First-principles data

ZrAsBr, sheet, +2% biaxial strain in its plane by DFT-PBE (remark: doubtful) => electron affinity (EA) 4.48 eV
CaCdCl4, sheet, on the lattice of CaZnCl4 by PBE+D3(BJ) => electron affinity (EA) 3.77 eV
GeSe, sheet, +1.5% uniaxial strain along a shortest lattice vector by DFT-PBEsol => electron affinity (EA) 3.54 eV
TiSn2S6, sheet by revTPSS => electron affinity (EA) 5.83 eV
InTeI, 2D sheet, uniaxial Δa/a$_0$ = +3%, with a the shortest lattice vector by r²SCAN+D3(BJ) => electron affinity (EA) 4.36 eV
NaNbCl6, sheet by DFT-PBEsol => electron affinity (EA) 5.32 eV
Pt2SSe3, sheet by DFT-PBEsol (remark: doubtful) => electron affinity (EA) 4.25 eV
stannous oxide, 2D sheet, uniaxial strain of +2.25% in the sheet plane, transverse to the shortest primitive vector, no Poisson relaxation by DFT (LDA) => electron affinity (EA) 2.87 eV
TiS2, sheet, on the lattice of HfS2 by DFT (LDA) => electron affinity (EA) 5.85 eV
potassium iodide, 2D sheet by DFT-r2SCAN => electron affinity (EA) 1.24 eV
Hf3TiS8, sheet, -2% biaxial strain in its plane by DFT-PBEsol => electron affinity (EA) 5.59 eV
gallium(II) selenide, 2D sheet, uniaxial Δa/a$_0$ = +1.6% at fixed transverse dimensions, with a the shortest lattice vector by DFT-PBEsol => electron affinity (EA) 3.93 eV
molybdenum dioxide, 2D sheet by DFT-PBEsol => electron affinity (EA) 5.64 eV
antimony(III) sulfide, 2D sheet, under an in-plane biaxial strain of +0.75% by DFT-PBEsol => electron affinity (EA) 4.31 eV
GeCrTe$_3$, 2D sheet, under an in-plane biaxial strain of +3.2% by DFT-PBE => electron affinity (EA) 4.64 eV
TiSnS4, sheet by DFT-r2SCAN => electron affinity (EA) 6.35 eV
GeSSe, sheet, on the lattice of SnSSe by DFT-PBEsol (remark: doubtful) => electron affinity (EA) 6.24 eV
cuprous iodide, 2D sheet, -3% in-plane uniaxial strain perpendicular to the shortest lattice vector by HSEsol => electron affinity (EA) 2.40 eV
silicon phosphide, 2D sheet by rev-vdW-DF2 => electron affinity (EA) 4.07 eV
Sn2PtSSe5, sheet, +1.5% biaxial strain in its plane by DFT-r2SCAN (remark: doubtful) => electron affinity (EA) 4.79 eV
Sn$_2$SSe$_3$, 2D sheet by DFT-r2SCAN (remark: doubtful) => electron affinity (EA) 5.17 eV
HfSSe, 2D sheet by DFT-PBE => electron affinity (EA) 4.94 eV
zinc tin bromide (ZnSnBr$_6$), 2D sheet, under an in-plane biaxial strain of +2% by DFT-HSE06 => electron affinity (EA) 4.85 eV
Bi$_4$SeTe$_5$, 2D sheet by HSE06@PBE => electron affinity (EA) 4.29 eV
bismuth trisulfide, 2D sheet, in the Bi$_2$Se$_3$ lattice by DFT-PBE => electron affinity (EA) 5.72 eV
antimony tritelluride, 2D sheet by DFT-PBEsol => electron affinity (EA) 4.26 eV
W$_3$MoS$_2$Se$_6$, 2D sheet, under an in-plane biaxial strain of -1.5% by PW91 (remark: doubtful) => electron affinity (EA) 3.54 eV
Pb$_2$SSe, 2D sheet, uniaxial Δa/a$_0$ = +1%, with a the shortest lattice vector by DFT-PBEsol (remark: doubtful) => electron affinity (EA) 3.24 eV
In$_3$Se$_2$S, 2D sheet, under an in-plane biaxial strain of +0.5% by DFT-r2SCAN (remark: doubtful) => electron affinity (EA) 4.42 eV
V$_2$Se$_3$Te, 2D sheet, under an in-plane biaxial strain of +1.2% by DFT-PBE (remark: doubtful) => electron affinity (EA) 4.96 eV
BiSbSe$_3$, 2D sheet, under an in-plane biaxial strain of +2% by DFT-r2SCAN (remark: doubtful) => electron affinity (EA) 5.25 eV
germanium monosulfide, 2D sheet, under an in-plane biaxial strain of +1% by DFT-r2SCAN => electron affinity (EA) 3.27 eV